Within r2SCAN, Y3ONS2 (space group C2/m) (at 300 K) is found to have a lattice thermal conductivity along the a axis of 6.6 W m⁻¹ K⁻¹, a b-direction phonon thermal conductivity kph of 11 W m⁻¹ K⁻¹ and a phonon thermal conductivity parallel to c of 5.2 W m⁻¹ K⁻¹. Within r²SCAN+rVV10, BaGeSiS4 (space group P21/m, #11) (at 300 K) is found to have a lattice thermal conductivity along the a axis of 1.7 W m⁻¹ K⁻¹, a b-direction phonon thermal conductivity kph of 2.7 W m⁻¹ K⁻¹ and a phonon thermal conductivity parallel to c of 1.3 W m⁻¹ K⁻¹.